| Formula | Space group | Case | Theory | Result |
|---|---|---|---|---|
| Sc2Hf5N8 | Immm | - | DFT (r2SCAN) | energy width ΔE of the transparent range above the lowest plasmon resonance 0.00 eV; width of the spectral range with hyperbolic behavior 0.00 eV; chroma C* 23; color coordinate L* 40; a* (CIE 1976 L*a*b*) 11; color coordinate b* -20 |
| HgIn2Se4 | P-42m | temperature: 600, bands: hse06, carriers: holes, doping: 19 | AMSET without the carriers' screening of phonons (r2SCAN's bands fitted to HSE06's, with spin-orbit coupling) | AMSET-predicted Seebeck coefficient α at n_h = 10¹⁹ cm⁻³ and T = 600 K 470 μV/K; peak thermoelectric power factor (PF) for holes calculated with AMSET at 600 K 10.6 μW/(cm K²); doping-optimised p-type AMSET power factor along the most favourable axis at 600 K 12.4 μW/(cm K²); ratio of the maximum p-type power factor along the best axis to the worst-axis power factor at the same carrier concentration (AMSET, 600 K) 1.8; p-type zT_max at 600 K for an assumed κ_lat 0.44 |